Calculated properties

| Compound | Symmetry | System | Theory | Remark | Result |
|---|---|---|---|---|---|
| ordered Ba₃Sn₀.₅Si₀.₅O₅ | I4̄2m | - | DFT (r2SCAN) | - | volume per atom 17.6 Å^3/atom |
| CdSnSb2 | R3m | Bi substituting for Sn, 1 in 7 | DFT (r2SCAN) | doubtful: it includes the strain energy of another functional's geometry | substitution energy E_sub 0.54 eV |
| HfPtSi₂ | Pmc2₁ | (010) facet, 6.8 Å thick | PET-MAD-S 1.6 (machine-learned potential) | - | specific surface energy 2.92 J/m2 |
| ordered InTe₀.₂₅Se₀.₅S₀.₂₅ | P3m1 | P on the S site, substitution level 1/4 | hybrid DFT (HSE06) | doubtful | cell spin magnetic moment 0.500 μB; maximum local spin moment 0.149 μB |